Computed values

r²SCAN gives Na3BN2 (P21/c) (under biaxial strain of -1.6% in the (100) plane) an electron effective mass m* of 0.46 mₑ.

PBEsol gives ordered KSn0.5Ge0.5Cl3 (Pm) ((100)-plane biaxial strain: +1.5%, cell clamped out of plane) an electron effective mass m* of 1.27 mₑ.

PBE gives Cd7S3Se2Te2 (Imm2) (+1% biaxial strain in the (010) plane, other dimensions held) an electron effective mass m* of 0.06 mₑ.

PBEsol predicts that Pb2TiSnO6 (Pmm2) (under 6 GPa) has an electron effective mass m* of 0.65 mₑ.

PBEsol gives an ultrathin sheet of NbReS4 (biaxial strain ε∥ = +1.2%) (remark: doubtful) an electron effective mass m* of 0.87 mₑ.

LDA predicts that ordered Hf0.5Ti0.5Se2 (Pc) (remark: doubtful: the gap is so narrow that the bands may be inverted) has an electron effective mass m* of 1.76 mₑ.

rVV10 predicts that α-beryllium chloride (under biaxial strain of +3.6% in the (001) plane) has an electron effective mass m* of 0.43 mₑ.

PBE predicts that Sc2InAlO6 (R3) (+1% biaxial strain in the (0001) plane) has an electron effective mass m* of 0.46 mₑ.

PBEsol predicts that PbZnSeTe (P3m1) (using the PbCdSeTe cell parameters) has an electron effective mass m* of 0.17 mₑ.

GFN1-xTB (tight binding) predicts that ordered W0.5Mo0.5SSe (Pm) (remark: doubtful) has an electron effective mass m* of 0.96 mₑ.

PBE gives SnSi7C8 (R3m) (+2% biaxial strain in the (0001) plane) an electron effective mass m* of 0.43 mₑ.

PBE+D3(BJ) gives HfSeS (P-3m1) (+1.5% biaxial strain in the (0001) plane) an electron effective mass m* of 0.55 mₑ.